Calculated properties

We ran r2SCAN on CaPtPb2O6 (Cmmm) (7.5 GPa) and found that its lowest q = 0 optical phonon frequency ν_opt (minus sign if imaginary) is 74.09 cm⁻¹. When Sn2ZrSe6 (R-3) (biaxially strained by -3.6% in the (0001) plane) is calculated with optB88-vdW, the lowest q = 0 optical phonon frequency ν_opt (minus sign if imaginary) is -44.72 cm⁻¹. When RbKCa2As2 (P4mm) is calculated with PET-OMat-S (machine-learned potential), the lowest q = 0 optical phonon frequency ν_opt (minus sign if imaginary) is 44.70 cm⁻¹. We ran PBEsol on TlMgGaI2Br4 (C2) (lattice fixed to that of TlMgInI2Br4) and found that its lowest q = 0 optical phonon frequency ν_opt (minus sign if imaginary) is 24.63 cm⁻¹, its orientationally averaged electronic relative permittivity ε_r,∞ is 4.462 and its direction-averaged n(0) is 2.112. We ran PBEsol on In2CS (I-42d) and found that its lowest q = 0 optical phonon frequency ν_opt (minus sign if imaginary) is 70.82 cm⁻¹. When MgCa2F6 (P-31m) is calculated with r2SCAN, the lowest q = 0 optical phonon frequency ν_opt (minus sign if imaginary) is -75.81 cm⁻¹, the orientationally averaged electronic relative permittivity ε_r,∞ is 2.075, the direction-averaged n(0) is 1.440 and the n_e − n_o is -0.040. We ran PBEsol on Rb2SeF4Br2 (I4/mmm) and found that its lowest q = 0 optical phonon frequency ν_opt (minus sign if imaginary) is 23.31 cm⁻¹, its orientationally averaged electronic relative permittivity ε_r,∞ is 3.177, its direction-averaged n(0) is 1.782 and its n_e − n_o is 0.622. When HfNb2C2 (R-3m) is calculated with PBEsol, the lowest q = 0 optical phonon frequency ν_opt (minus sign if imaginary) is 124.4 cm⁻¹, the phonon-induced electrical resistivity parallel to the basal plane at room temperature is 18.43 micro-ohm cm, the phonon-limited electrical resistivity ρ_c at room temperature is 24.10 micro-ohm cm, the electron-phonon coupling strength λ is 0.235 and the mean free path of electrons at room temperature is 12.54 nm. When RbCaH2F (P4/mmm) (-0.8% uniaxial strain along [100]) is calculated with PBEsol, the lowest q = 0 optical phonon frequency ν_opt (minus sign if imaginary) is 66.77 cm⁻¹, the orientationally averaged electronic relative permittivity ε_r,∞ is 2.899 and the direction-averaged n(0) is 1.703. We ran rVV10 on ZrTeHBr (R3m) and found that its lowest q = 0 optical phonon frequency ν_opt (minus sign if imaginary) is 100.7 cm⁻¹. When AgCd2AlTe4 (I-42m) (+3% biaxial strain parallel to (001), zero out-of-plane strain) is calculated with PBEsol, the lowest q = 0 optical phonon frequency ν_opt (minus sign if imaginary) is 37.84 cm⁻¹. We ran PBEsol on β1-Cu3Al (Fm-3m) (uniaxially strained by +1.5% along [111]) and found that its lowest q = 0 optical phonon frequency ν_opt (minus sign if imaginary) is 149.7 cm⁻¹.